Computed values

We ran RPBE//rev-vdW-DF2 on the reaction RuCl4* + SiH3* → RuCl3* + SiH3Cl* on Ru(0001) (remark: only an estimate, as no saddle converged; a reactant or product has no intact minimum; further bonds break past the saddle) and found that its barrier height from the separately adsorbed reactants is 1.09 eV.

We ran optB88-vdW//rev-vdW-DF2 on CH2C(C)CH* + O* → CHC(C)CH* + OH* on Mo(111) (remark: the same calculation in rev-vdW-DF2 missed its lab check) and found that its barrier height from the separately adsorbed reactants is 1.61 eV.

When the Langmuir–Hinshelwood step cyclo[C(C)CHCHCHCH](a) + O(a) → cyclo[C(C)CCHCHCH](a) + OH(a) over Ir(211) is calculated with optB88-vdW//rev-vdW-DF2 (remark: the same calculation in rev-vdW-DF2 missed its lab check; the barrier may be too low, as DFT didn't follow the whole path), the barrier height from the separately adsorbed reactants is 1.66 eV.

When the surface reaction Rh(CH2CHCHCH2)(ads) + O(ads) → Rh(ads) + CH2CHCHCH2O(ads) on Rh(211) is calculated with r2SCAN+rVV10//rev-vdW-DF2 (remark: the same calculation in rev-vdW-DF2 missed its lab check; the saddle is only one stage's, and another may be higher; DFT didn't follow the whole path; the slab's lower magnetic state isn't used), the barrier height from the separately adsorbed reactants is 1.99 eV.